Calculations on an In atom (bonded to 4 O at 2.05 to 2.07 Å) in low-density a-InGaZnO4 (ρ = 4.75 g/cm³) (defect-free, melt-quenched sample 2) with DFT-r2SCAN (remark: such values missed their lab check, which had only other elements; a learned potential made the glass) yield a nuclear quadrupole interaction constant C_Q(¹¹⁵In) of 126 MHz and a quadrupolar asymmetry parameter η_Q of 0.84.